r²SCAN predicts that a (10-10)-oriented PrCuPb surface in P6_3/mmc (outermost layer half a plane of Pr, subsurface CuPb) has a scalar surface stress ½ Tr f (positive if tensile) of 0.0 N/m.

r²SCAN gives a (103)-oriented MoSi2-type Hf2Cu surface (outermost layer Hf2Cu, subsurface Hf2Cu) a scalar surface stress ½ Tr f (positive if tensile) of 2.0 N/m.

r²SCAN predicts that a (101)-oriented Fe2As surface in P4/nmm (outermost layer Fe, subsurface Fe and As) has a scalar surface stress ½ Tr f (positive if tensile) of -2.2 N/m.

r²SCAN+rVV10 predicts that a (100)-oriented AsTe surface in Fm-3m (outermost layer AsTe, subsurface AsTe) has a scalar surface stress ½ Tr f (positive if tensile) of 0.3 N/m.

r²SCAN predicts that the (111) surface of rock-salt TiC in Fm-3m (ending in half a plane of C over Ti) has a scalar surface stress ½ Tr f (positive if tensile) of -3.3 N/m.

r²SCAN gives a (01-12)-oriented Nb6Zn7 surface in R-3m (outermost layer NbZn2, subsurface Nb) a scalar surface stress ½ Tr f (positive if tensile) of 1.5 N/m.

r²SCAN+rVV10 gives the (010) surface of SnGeTe2 in Pm (ending in half a plane of GeTe over SnTe) a scalar surface stress ½ Tr f (positive if tensile) of 0.2 N/m.

r²SCAN+U predicts that a (100)-oriented Mg3Fe2O7 surface in Cmc2_1 (outermost layer O, subsurface Mg) has a scalar surface stress ½ Tr f (positive if tensile) of -0.3 N/m.

r²SCAN gives a (001)-oriented Ruddlesden–Popper Sr3Ti2O7 surface in I4/mmm (outermost layer O, subsurface Sr) a scalar surface stress ½ Tr f (positive if tensile) of 1.2 N/m.

r²SCAN predicts that a (011)-oriented RhSb surface in Pnma (outermost layer Sb, subsurface Rh) has a scalar surface stress ½ Tr f (positive if tensile) of 1.5 N/m.

r²SCAN predicts that a (100)-oriented CaMg2Rh surface in Pnma (outermost layer 2 Mg, subsurface Rh) has a scalar surface stress ½ Tr f (positive if tensile) of 0.4 N/m.

r²SCAN predicts that a (100)-oriented SrPdSnGe2 surface in I4mm (outermost layer SrPdSnGe2, subsurface SrPdSnGe2) has a scalar surface stress ½ Tr f (positive if tensile) of 1.5 N/m.

r²SCAN predicts that a (100)-oriented YCu2Sn2 surface in P4/nmm (outermost layer YCu2Sn2, subsurface YCu2Sn2) has a scalar surface stress ½ Tr f (positive if tensile) of 2.2 N/m.

r²SCAN predicts that the (0001) surface of Sr2Pt3O8 in R-3m (ending in Sr over 3 O) has a scalar surface stress ½ Tr f (positive if tensile) of -0.1 N/m.

r²SCAN gives a (100)-oriented ZnGeN2 surface in P2_1/c (outermost layer Zn, subsurface N) a scalar surface stress ½ Tr f (positive if tensile) of -0.4 N/m.

r²SCAN predicts that a (110)-oriented PdAu4 surface in C2/m (outermost layer Au, subsurface Au and Pd) has a scalar surface stress ½ Tr f (positive if tensile) of 1.5 N/m.

r²SCAN gives the (10-10) surface of MgZr3C2 in P63/mmc (ending in 0.5 Mg (out of MgZr) over Zr (out of ZrC), C (out of ZrC), Mg0.5Zr (out of MgZr) and ZrC) a scalar surface stress ½ Tr f (positive if tensile) of 0.9 N/m.

r²SCAN predicts that a (101)-oriented Sr2MgRhO6 surface in I4/m (outermost layer half a plane of Mg, subsurface O) has a scalar surface stress ½ Tr f (positive if tensile) of -0.7 N/m.

r²SCAN predicts that a (0001)-oriented NiTi3S6 surface in R-3 (outermost layer half a plane of Ni, subsurface 3 S) has a scalar surface stress ½ Tr f (positive if tensile) of -0.8 N/m.

r²SCAN predicts that a (01-12)-oriented Ca3MoO6 surface in R-3 (outermost layer CaO2, subsurface Ca) has a scalar surface stress ½ Tr f (positive if tensile) of -0.5 N/m.

r²SCAN gives a (0001)-oriented YAl3C3 surface in P6_3/mmc (outermost layer half a plane of Y, subsurface C) a scalar surface stress ½ Tr f (positive if tensile) of 0.5 N/m.

r²SCAN gives a (114)-oriented Sr2Mn3As2O2 surface in I4/mmm (outermost layer half a plane of Mn, subsurface SrAs) a scalar surface stress ½ Tr f (positive if tensile) of 0.5 N/m.

r²SCAN gives a (10-10)-oriented SrInSn surface in P6_3/mmc (outermost layer 0.5 Sr (out of 2 Sr), subsurface In (out of InSn), Sn (out of InSn), 1.5 Sr (out of 2 Sr) and InSn) a scalar surface stress ½ Tr f (positive if tensile) of 0.9 N/m.

r²SCAN predicts that the (100) surface of MnCuAs in Pnma (ending in Mn over Cu) has a scalar surface stress ½ Tr f (positive if tensile) of -1.0 N/m.

r²SCAN predicts that a (10-1)-oriented Li2SeO4·H2O surface in P2_1 (outermost layer H, subsurface H, half a plane of O and LiO) has a scalar surface stress ½ Tr f (positive if tensile) of 0.0 N/m.

r²SCAN gives the (101) surface of Mg2CoH5 in P4/nmm (ending in Mg2H3 over 2 H) a scalar surface stress ½ Tr f (positive if tensile) of 0.9 N/m.

r²SCAN gives a (100)-oriented TiW surface in P2_1/m (outermost layer Ti, subsurface W, Ti and W) a scalar surface stress ½ Tr f (positive if tensile) of 2.7 N/m.

r²SCAN predicts that a (100)-oriented BaPtGa surface in P2_13 (outermost layer BaGa, subsurface Pt) has a scalar surface stress ½ Tr f (positive if tensile) of 0.6 N/m.

r²SCAN predicts that a (102)-oriented La3Ti2O7 surface in I4/mmm (outermost layer TiO2, subsurface La) has a scalar surface stress ½ Tr f (positive if tensile) of 0.5 N/m.

r²SCAN predicts that the (101) surface of CaZn2Si2 in I4/mmm (ending in half a plane of Ca over Zn) has a scalar surface stress ½ Tr f (positive if tensile) of 1.0 N/m.

r²SCAN gives the (010) surface of Ca2AgSi3 in Fmmm (ending in half a plane of Ca over AgSi3) a scalar surface stress ½ Tr f (positive if tensile) of -0.7 N/m.

r²SCAN predicts that a (01-11)-oriented SrGe2 surface in P-3m1 (outermost layer Ge, subsurface Sr) has a scalar surface stress ½ Tr f (positive if tensile) of 1.4 N/m.